DFT results

Within rev-vdW-DF2, Nb<sub>3</sub>Se<sub>5</sub>S (Cm) is found to have an energy of mixing from NbSe2 and NbS2 in the R3m structure of -1.221 meV/atom. Within rev-vdW-DF2, Nb<sub>3</sub>Se<sub>2</sub>S<sub>4</sub> (P1) is found to have an energy of mixing from NbSe2 and NbS2 in the R3m structure of -1.772 meV/atom.